Computed values

| Crystal | System | Theory | Remark | Result |
|---|---|---|---|---|
| polar Pca2₁ phase of ZrO₂ with 6.25 cat.% Ba and compensating vacancies on 3.12% of O sites | (111) growth plane, -2% biaxial strain, disorder represented by a single quasi-random Zr₃₀Ba₂O₆₂ supercell | HSE06 on r2SCAN+rVV10 geometries | not checked against measurements | theoretical band gap (counting any defect levels) 5.23 eV |
| wurtzite AlN doped with 20.8% B on the cation sites | fully relaxed, single Al₃₈B₁₀N₄₈ SQS | DFT-HSE06 | this method missed its lab check | theoretical band gap (counting any defect levels) 5.77 eV |
| Hf₀.₅Zr₀.₅O₂ in the polar orthorhombic Pca2_1 structure with Y replacing 6.25% of the cations and O vacancies on 1.56% (compensating) and 3.12% (uncompensated) of the O sites | fully relaxed, single Hf₁₅Zr₁₅Y₂O₆₁ SQS | DFT-HSE06 | not checked against measurements | theoretical band gap (counting any defect levels) 2.01 eV |
| t-ZrO₂:Gd (P42/nmc) with 6.25% Gd on the cation sublattice and 1.56% charge-compensating V_O on the O sublattice | in-plane lattice fixed to the polar phase's (001) plane at -1% biaxial strain, most stable orientation of this phase, one Zr₃₀Gd₂O₆₃ special quasirandom structure | r2SCAN+rVV10 | not checked against measurements; 4f levels left out | theoretical band gap (counting any defect levels) 4.54 eV |
| monolayer SnS in the SnS-type structure | armchair strain: +4%, zigzag axis: fixed, ions relaxed, initial structure: polar | DFT-PBEsol | not checked against measurements | theoretical band gap 1.27 eV |
| Sn-alloyed SrTiO₃ perovskite with 1 Sn on the Ti sublattice per 8 formula units | stress-free, space group R3 | DD-PBE0 on r2SCAN+rVV10 geometries | not checked against measurements | theoretical band gap 3.70 eV |
| perovskite polymorph of LaAlO₃ | pseudomorphic (111) layer, equibiaxial strain -2%, crystal symmetry C2/m | DFT (LDA) | not checked against measurements | theoretical band gap 3.64 eV |
| 180° domain wall on the (100) plane of Pca2_1 HfO₂ | same tetragonal pattern in both domains, no polar-layer offset, 0% strain along a and +1.5% along b, both perpendicular to the polarization | r2SCAN+rVV10 | not checked against measurements | theoretical band gap (of a single domain, on the supercell's k-mesh) 4.96 eV; theoretical band gap (with the walls, on the supercell's k-mesh) 4.78 eV; VBM energy measured from the VBM of a single domain 0.05 eV; conduction band edge relative to a single domain's -0.13 eV |
| wurtzite AlN with Mg on 12.5% of the cation sites and W on 4.17% of the cation sites | stress-free, one quasi-random Al40Mg6W2N48 cell | DFT-HSE06 | this method missed its lab check | theoretical band gap (counting any defect levels) 2.61 eV |
| wurtzite AlN doped with 33.3% Sc on the cation sites | (0001) growth plane, 0% biaxial strain, disorder represented by a single quasi-random Al₃₂Sc₁₆N₄₈ supercell | r2SCAN+rVV10 | the same calculation in HSE06 missed its lab check | theoretical band gap (counting any defect levels) 3.70 eV |
| indium-doped HfO₂, monoclinic P21/c polymorph, 6.25% cation-site substitution, 1.56% of O sites vacant as compensation | in-plane lattice fixed to the polar phase's (001) plane at 0% biaxial strain, most stable orientation of this phase, one Hf₃₀In₂O₆₃ special quasirandom structure | DFT-PBEsol | not checked against measurements | theoretical band gap (counting any defect levels) 3.38 eV |
| polar Pca2₁ phase of ZrO₂ with 6.25 cat.% Y and compensating vacancies on 1.56% of O sites | (001) film, -3% biaxial strain, one Zr₃₀Y₂O₆₃ SQS, lowest-barrier unconstrained switching path found, 32 f.u. | HSE06 on r2SCAN+rVV10 geometries | - | theoretical band gap (at the transition state) 5.00 eV |
| zb-GaN:Zn,Si with Zn on 12.5% and Si on 12.5% of cation sites | fully relaxed, single Ga₃₆Zn₆Si₆N₄₈ SQS | DFT-PBEsol | the same calculation in HSE06 missed its lab check | theoretical band gap (counting any defect levels) 1.46 eV |
| co-substituted antipolar Pbca-HfO₂ with V at a cation fraction of 12.5% and N at an anion fraction of 6.25% | fully relaxed, single Hf₂₈V₄O₆₀N₄ SQS | HSE06 on r2SCAN+rVV10 geometries | not checked against measurements | theoretical band gap (counting any defect levels) 3.64 eV |
| layered hexagonal (held flat) GaN with Sc on 25% of the cation sites | clamped to the wurtzite phase's (0001) plane at 0% biaxial strain, one quasi-random Ga36Sc12N48 cell | HSE06 on r2SCAN+rVV10 geometries | this method missed its lab check | theoretical band gap (counting any defect levels) 3.21 eV |
| Al,Ga-codoped m-Hf₀.₅Zr₀.₅O₂ (P21/c), 6.25% Al and 6.25% Ga per cation site, compensating V_O on 3.12% of O sites | fully relaxed, single Hf₁₄Zr₁₄Al₂Ga₂O₆₂ SQS | HSE06 on r2SCAN+rVV10 geometries | not checked against measurements | theoretical band gap (counting any defect levels) 5.32 eV |